Simulation summary

Ta2MoGe2Si4 (C2, No. 5), neutral Si vacancy (next to 3 Mo, 5 Si and 2 Ta), 27-atom simulation cell by r2SCAN-L => electronic density of states near the Fermi level (within about 0.4 eV) 0.340 states/eV per atom
Ta2VFe3 (P63/mmc, No. 194), (10-10) surface plane, 4.2 Å thin film by r²SCAN (remark: doubtful) => electronic density of states near the Fermi level (within about 0.2 eV) 1.189 states/eV per atom, DOS spin polarization near EF -40.52 %, maximum atom-resolved spin moment 2.675 Bohr magnetons
BaCrO4 (Cmcm, No. 63), (001) surface plane, 15.9 Å thin film by optB88-vdW => CBM depth below vacuum 4.2 eV
Y5NiPb3 (P63/mcm), Co substituting for Ni, 1 in 4 by r²SCAN => lattice constant a 9.123 Å, length of lattice vector c 6.730 Å, mean distance between the dopant and its 6 nearest neighbours 2.702 Å, volumetric strain based on volume per atom -0.013 %
MgCu2SiSSe3 (Cm), (010) surface, 4.0 Å film by HSE => computed bandgap 3.3 eV
rocksalt GaP (Fm-3m, No. 225), (001) surface plane, 10.2 Å thin film by rSCAN => electronic density of states near the Fermi level (within about 0.2 eV) 0.474 states/eV per atom
Ca2MgAu (P4/mmm, No. 123), (110) surface plane, 5.1 Å thin film by sX-LDA (remark: doubtful) => vacuum work function 2.9 eV
Sc6RhAs2 (P-62m, No. 189), (10-10) surface plane, 6.3 Å thin film by r²SCAN => surface energy σ 1.0 J m-2
Mg3Nb6O11 (P-3m1, No. 164) by PBE0-1/3 => computed width of the largest electronic gap close to EF 2.623 eV, computed energy gap between occupied and unoccupied states 2.623 eV
Ta2Ru3Al (P4/mmm), (101) surface, 5.9 Å film by HSE (remark: doubtful: it includes the strain energy of another functional's geometry) => surface energy σ 3.1 J m-2
Pb6S2SeTe3 (C2/m, No. 12), (010) surface plane, 6.6 Å thin film by DFT-LDA (remark: doubtful) => vacuum work function 4.6 eV
trirutile ZnTa2O6, (001) surface plane, 4.6 Å thin film by HSE => surface energy σ 2.7 J m-2
Ta2Mo3 (P4/mmm, No. 123) by TASK => computed bandgap 0.0 eV
BaMg2Au (Cmcm, No. 63), (001) surface plane, 4.2 Å thin film by r²SCAN => electronic density of states near the Fermi level (within about 0.2 eV) 0.890 states/eV per atom
Hf3Si2 (P4/mbm, No. 127), In atom occupying a Si lattice site, site fraction 1/12 by r²SCAN => ΔE_sub 2.2 eV
Mo2Re2S5Te3 (Pm, No. 6) by r2SCAN+rVV10 => lattice constant a 5.704 Å, lattice parameter b 3.248 Å, length of lattice vector c 13.33 Å
Nb2IrPdSi2 (Pmc21, No. 26), As atom occupying a Si lattice site (site 1 of 2), site fraction 1/8 by r²SCAN => lattice constant a 3.798 Å, lattice parameter b 7.365 Å, length of lattice vector c 6.442 Å, mean distance between the dopant and its 9 nearest neighbours 2.625 Å, volumetric strain based on volume per atom 0.739 %
YbAu4 (C2/m, No. 12), Li atom occupying an Au lattice site, site fraction 1/24 by GGA-PBEsol (remark: doubtful: two programs disagree under PBEsol) => electronic density of states near the Fermi level (within about 0.4 eV) 3.182 states/eV per atom
Ti5Pd3 (P4/mmm, No. 123), neutral Pd vacancy (site 2 of 2), 32-atom simulation cell by r²SCAN => electronic density of states near the Fermi level (within about 0.4 eV) 0.904 states/eV per atom
VNi4Si3 (P4/mmm, No. 123) by GGA-PBEsol => volume 11 Å³ per atom
Hf3TiSe8 (P-3m1), neutral Hf vacancy (site 2 of 2), 36-atom cell by r2SCAN+D3(BJ) => avg. 1NN radial relaxation around the defect (+ outward, − inward) -0.067 Å, maximum displacement of a host atom from its unrelaxed position 0.132 Å
Al2B2P3Sb (R3m, No. 160), (11-20) surface plane, 3.7 Å thin film by HSE => ionisation energy 5.4 eV
Fe3O4 (I41/amd, No. 141) by AM05+U => electronic density of states near the Fermi level (within about 0.4 eV) 0.309 states/eV per atom, DOS spin polarization near EF -100 %, maximum atom-resolved spin moment 4.294 Bohr magnetons; vs expt.: Fe3O4 (Fd-3m): ordered moment 4 μB (powder, for Fe, 298 K, A (tetrahedral) site, room temperature uncertain)
Sb4S3SeTe2 (R3m, No. 160) by rVV10 => K0 39 GPa
NbCo2 (Fd-3m, No. 227), Au atom occupying a Nb lattice site, site fraction 1/8 by GGA-PBEsol => ΔE_sub 0.4 eV
CsCl-type LaAg (Pm-3m), (110) surface, 15.9 Å film by r2SCAN+SOC => computed bandgap 0.0 eV; vs expt.: bulk LaAg (Pm-3m): band gap 0 eV (a metal, no gap)
BaZn2AlSn (I4mm, No. 107), (100) surface plane, 11.5 Å thin film by HSE => computed bandgap 0.0 eV
W3Si5Ge (C2, No. 5) by r²SCAN => GH 154.8 GPa, VRH Young's modulus 378.8 GPa, energy relative to the composition-weighted average of WSi2 and WGe2 in their P6222 forms 17.34 meV per atom, ν (Hill average) 0.224, polycrystalline P-wave velocity 6.484 km s⁻¹, polycrystalline transverse sound velocity 3.867 km s⁻¹
Y8P3Se4S (R-3m, No. 166), neutral interstitial Se, 32-atom simulation cell by MVS => electronic density of states near the Fermi level (within about 0.4 eV) 0.302 states/eV per atom
HfTiIr4Ga2 (Cmmm, No. 65) by r²SCAN => Hf–neighbour distance averaged over the 12 closest atoms 2.796 Å
Hf3Zr2CN4 (I4mm, No. 107), (110) surface plane, 4.5 Å thin film by HSE (remark: doubtful: it includes the strain energy of another functional's geometry) => surface energy σ 1.7 J m-2
AuIn2Sn2Sb (R-3m), (11-20) surface, 10.7 Å film by r2SCAN+SOC => vacuum work function 4.3 eV